Computed values

According to HSE06 (partly with r2SCAN force constants) + T-matrix and Boltzmann transport, Ge_C in 4H-silicon carbide (4H polytype, carbon h site, +1 charge state with 1 unpaired spin, defect density 1e20 cm⁻³, without electron-phonon scattering) (remark: the same calculation in r2SCAN missed its lab check on dopants that give free carriers; the defect's scattering is probably a little low; leaves out scattering by the defect's spin or reorientation; rough, as its electronic state depends on the k-points; the force constants are rough) has a mean defect-induced phonon scattering rate at 2 THz of 1.8 ns⁻¹, a mean defect-induced phonon scattering rate at 3 THz of 15 ns⁻¹, a mean defect-induced phonon scattering rate at 4 THz of 170 ns⁻¹, a mean defect-induced phonon scattering rate at 6 THz of 230 ns⁻¹, a mean defect-induced phonon scattering rate at 8 THz of 170 ns⁻¹ and a mean defect-induced phonon scattering rate at 12 THz of 130 ns⁻¹.